r2SCAN+rVV10 gives a free-standing (101) film of 6 cation layers cut from anatase (I41/amd) TiO2 (2×1 cell, bare, doped with 1 La for Ti and 1 F for O per 39 Å² cell, dopants in the second cation layer) (remark: not checked against measurements) a nearest La–F separation of 2.31 Å and an average bond vector change in regions remote from the dopants of 0.02 Å.